* m-HfO2, carbon interstitial, charge +3, spin 1/2, about C1 symmetry, nucleus: O with 1 C at 1.36 Å and 3 Hf at 2.19 to 2.33 Å, 1.36 Å from the atom with the most spin: DFT-HSE06 (remark: this charge is never the stable one) p contribution to the site's PAW-sphere spin magnetisation 0.072 electrons
* α-quartz SiO2 [P3221], C on O's site, charge +1, spin 1/2, about C1 symmetry, nucleus: O with 2 Si at 1.61 Å, 2.84 Å from the atom with the most spin: DFT-HSE06 (remark: this charge is never the stable one) p contribution to the site's PAW-sphere spin magnetisation 0.016 electrons